DFT results

Mg on Hf's site next to Mg on Hf's site in monoclinic HfO2 in P21/c was studied in HSE06 (remark: Mg_Hf–Mg_Hf(-4) may not be converged), where its net spin moment (charge -4) equals 0 μB.